DFT results

- tetragonal zinc aluminum telluride in P-42m, #111, Ni dopant on an Al site, 1 out of 8: vdW-DF2 net spin moment of the cell 2.919 μB, largest spin moment on one atom 1.246 μB